First-principles data

[r²SCAN] orthorhombic Ca5MgAg6 [Immm]: mean atoms-in-molecules (AIM) basin volume for Ca = 15.0 Å³, mean atoms-in-molecules (AIM) basin volume for Mg = 7.7 Å³, mean atoms-in-molecules (AIM) basin volume for Ag = 34.0 Å³